Simulation summary

Crystal & Functional & Al-C bond length to the leaving ligand in the reactant [Å] & Total Mayer-Wiberg bond order to the leaving ligand & Relaxed force constant (1/compliance constant) of the scissile bond [N/m] & net charge on the dissociating ligand in the undissociated reactant from Bader analysis [e] & ΔE_elec for dissociation into unrelaxed fragments [kJ/mol] \\
\hline
gas-phase reaction AlMe → Al + Me & PBE0-D3(BJ) & 1.987 & 0.87 & 189 & -0.80 & 335 \\